First-principles data

Calculations on the point defect V<sub>Cs</sub> (q = 0) in CsCu<sub>4</sub>S<sub>3</sub> (P4/mmm, #123) (32-atom cell, from the pure elements) with SevenNet-l3i5 (machine-learned potential) yield a defect formation energy of 2.2 eV. With LDA, we obtain for the point defect Y<sub>Au</sub> in Au (Fm-3m, #225) (1 in 27) a N(E) within ~0.4 eV of E<sub>F</sub> of 0.333 states/eV per atom. With r²SCAN, we obtain for the (1 0 0) surface of ScZrAl (I4mm, #107) (11.0 Å film) a work function of 3.5 eV. With GGA-PBEsol, we obtain for a neutral Br vacancy (site 1 of 6) in RbAg3Br6 (P1) (30-atom cell) (remark: doubtful: the moment doesn't fit the electron count, so bands are partly filled on this k-mesh) a net spin magnetic moment per cell of 0.825 μB and a largest on-site spin moment of 0.158 μB. Calculations on the (11-20) surface of YSc<sub>2</sub>Pd<sub>4</sub>Zn (R-3m, #166) (9.1 Å film) with r2SCAN+SOC (remark: doubtful: it includes the strain energy of another functional's geometry) yield a surface energy γ of 1.2 J/m². Calculations on the point defect I<sub>Te</sub> in Hg<sub>3</sub>STe<sub>2</sub> (C2, #5) (1 in 8) with MACE-MPA-0 (machine-learned potential) yield a ΔE<sub>sub</sub> of -0.4 eV. Calculations on the (1 1 0) surface of ScRhCuAl (F-43m, #216) (6.5 Å film) with HSE yield a N(E) within ~0.2 eV of E<sub>F</sub> of 0.485 states/eV per atom. With WC, we obtain for the (0 0 1) surface of Rb (I4/mmm, #139) (5.3 Å film) a surface energy γ of 0.2 J/m². With MACE-MPA-0 (machine-learned potential), we obtain for Y<sub>4</sub>SbBi<sub>3</sub> (P2/c, #13) a ΔH<sub>f</sub> of -1.0 eV atom⁻¹. With BEEF-vdW, we obtain for a neutral Si vacancy (site 3 of 8) in Si8Ge5Sn3 (P1) (32-atom cell, from the pure elements) (remark: doubtful: it includes the strain energy of another functional's geometry) a defect formation energy of 0.4 eV. Calculations on Sn6GaGe8C3 (P1) (middle pair) with HSE (remark: doubtful: it includes the strain energy of another functional's geometry) yield a pair association energy (negative favors association) of -0.045 eV. With HSE, we obtain for In<sub>3</sub>Ga<sub>4</sub>P<sub>7</sub> (R3m, #160) a calculated largest spacing between adjacent energy levels near the Fermi level of 1.616 eV and a calculated energy of the lowest unoccupied state relative to the highest occupied state of 1.616 eV.